Computed values

formula, space group, system, theory, remark, formation energy [eV]
Ti2PbCaO6, "Amm2, #38", "V_O (q = 0) center (site 1 of 4), pure-element reservoirs, 30-atom supercell", DFT-PBEsol, -, 5.6
Y3LaTe4, "Cmmm, #65", "V_La (q = 0) center, pure-element reservoirs, 32-atom supercell", DFT (r2SCAN), -, 0.8
HfGe3O8, "P2/m, #10", "V_O (q = 0) center (site 1 of 4), pure-element reservoirs, 48-atom supercell", r²SCAN+D3(BJ)-ATM, -, 5.2
Zn2BaGeSi, "I4mm, #107", "V_Ge (q = 0) center, pure-element reservoirs, 25-atom supercell", rev-vdW-DF2, doubtful: it includes the strain energy of another functional's geometry, 1.7
HMnCl3, "P-1, #2", "V_Cl (q = 0) center (site 2 of 3), pure-element reservoirs, 30-atom supercell", r²SCAN+rVV10, not the ground state, 4.1
Rh9MoTa2, "P4/mmm, #123", "V_Mo (q = 0) center, pure-element reservoirs, 48-atom supercell", DFT-PBEsol, -, 2.5
La2Cu2GeSn, "P-6m2, #187", "Ge_Sn (q = 0) center, pure-element reservoirs, 24-atom supercell", hybrid DFT (HSE06), doubtful: it includes the strain energy of another functional's geometry, -0.2
Bi2AgPd9, "P4/mmm, #123", "O_i (q = 0) center, pure-element reservoirs, 24-atom supercell", r²SCAN+rVV10, doubtful: it includes the strain energy of another functional's geometry, 0.6